According to DFT-r2SCAN, Mg3ZnHf4Co6 (space group Pm) has a mean Zn-site bond distance (CN = 13) of 2.766 Å.